Formula, Space group, System, Theory, Remark, Result
Nb₀.₂₅Mn₀.₇₅Rh, "Pm3̄m, no. 221", random alloy, r2SCAN meta-GGA, -, mean abs. μ_spin in Mn spheres 4.02 μ_B; mean abs. μ_spin in Rh spheres 0.13 μ_B
TaFeB, "I4/mcm, no. 140", random alloy, r2SCAN meta-GGA, -, mean abs. μ_spin in Ta spheres 0.06 μ_B; mean abs. μ_spin in Fe spheres 2.38 μ_B
RhAl₀.₂₅Mn₀.₇₅, "Pm3̄m, no. 221", random alloy, r2SCAN meta-GGA, -, mean abs. μ_spin in Rh spheres 0.13 μ_B; mean abs. μ_spin in Mn spheres 3.90 μ_B
Lu₀.₁₂₅Y₀.₈₇₅VO₃, "Pnma, no. 62", random alloy, r²SCAN+U, -, mean abs. μ_spin in V spheres 1.52 μ_B
Hg₀.₆₃₃V₀.₃₆₇Se, "F4̄3m, no. 216", random alloy, r²SCAN+rVV10, -, mean abs. μ_spin in V spheres 2.30 μ_B
Pb0.5Mn0.5S, Fm-3m, random alloy, r²SCAN+rVV10, "The cell didn't keep the structure that is given, since its atoms lie 0.36 Å (rms) from their sites, so its values are those of a distorted form", mean abs. μ_spin in Mn spheres 4.27 μ_B
Zn0.75Ni0.25Cr2O4, Fd-3m, random alloy, r²SCAN+U, -, mean abs. μ_spin in Ni spheres 1.67 μ_B; mean abs. μ_spin in Cr spheres 2.43 μ_B
Fe₁.₅Ti₀.₅O₃, "R3̄c, no. 167", random alloy, r²SCAN+U, -, mean abs. μ_spin in Fe spheres 3.71 μ_B; mean abs. μ_spin in O spheres 0.05 μ_B
Ca0.625Sr0.375V4O9, P4/n, random alloy, r²SCAN+U, -, mean abs. μ_spin in V spheres 0.70 μ_B
FeAl₀.₇₃₃Si₀.₂₆₇, "P4/mmm, no. 123", random alloy, r2SCAN meta-GGA, -, mean abs. μ_spin in Fe spheres 1.35 μ_B
V₁.₅In₀.₅O₃, "C2/c, no. 15", random alloy, r²SCAN+U, -, mean abs. μ_spin in V spheres 1.49 μ_B
Co₀.₄₉₂Au₀.₅₀₈, "Fm3̄m, no. 225", random alloy, r2SCAN meta-GGA, -, mean abs. μ_spin in Co spheres 2.06 μ_B
ZrFeSi₀.₂₅P₀.₇₅, "Pnma, no. 62", random alloy, r2SCAN meta-GGA, -, mean abs. μ_spin in Fe spheres 2.33 μ_B
Ga1.25Co0.75O3, C2/m, random alloy, r2SCAN meta-GGA, -, mean abs. μ_spin in Co spheres 1.52 μ_B; mean abs. μ_spin in O spheres 0.08 μ_B
Co₀.₅Rh₁.₅Si, "Pnma, no. 62", random alloy, r2SCAN meta-GGA, -, mean abs. μ_spin in Rh spheres 0.09 μ_B; mean abs. μ_spin in Co spheres 1.44 μ_B
YTi₀.₅Cr₀.₅O₃, "Pnma, no. 62", random alloy, r²SCAN+U, -, mean abs. μ_spin in Cr spheres 2.38 μ_B; mean abs. μ_spin in Ti spheres 0.64 μ_B